A Zn atom (bonded to 4 O; 3.58 Å from the defect) at an O vacancy holding two H (charge +2; as one H on metal and a hydroxyl; the missing O was bonded to 2 Ga and 1 Zn; nearest metals Ga at 1.8 Å, Ga at 1.9 Å, Zn at 2.5 Å, Zn at 3.9 Å and Ga at 3.9 Å) in amorphous InGaZnO4 was studied in HSE06 on r2SCAN geometries (remark: such values missed their lab check; a learned potential made the glass), where its ⁶⁷Zn quadrupolar coupling constant C_Q equals -28.1 MHz.